Crystal & Space group & Case & Theory & Result \\
\hline
KLiAu2I4 & I222, No. 23 & - & r2SCAN+rVV10 & volume 35.3 Å³ per atom \\
KHf2(AsO4)3 & R-3c & - & r2SCAN+rVV10 & density 4.68 g/cm³; energy above competing phases -33 meV/atom; cohesive energy 5.54 eV/atom \\
RbBiCl2F2 & P2_1/m, No. 11 & - & r2SCAN+rVV10 & static dielectric constant 9.1 \\
AcSbTe & I4/mmm, No. 139 & - & DFT-r2SCAN & formation energy -1.47 eV per atom \\
SnIr2Se3 & Pm & - & r2SCAN+rVV10 & density 10.30 g/cm³; energy above competing phases 26 meV/atom; cohesive energy 4.84 eV/atom; states at Fermi level 0.38 per eV per atom \\
Pt3SbTe2 & P-3m1 & - & r2SCAN+rVV10 & magnetic moment 0.00 μB per atom \\
LiCa3SnSb & Pmc2_1, No. 26 & gap: G0W0, wavelength: 1064, thickness: 500 & r2SCAN with independent particles and G0W0's gap, at long wavelengths & long-wave refractive index by independent particles 3.32; long-wave birefringence by independent particles 0.021 \\
Ce2SbON & Cmme & - & DFT-r2SCAN & density 7.13 g/cm³; energy above competing phases -20 meV/atom; cohesive energy 5.86 eV/atom \\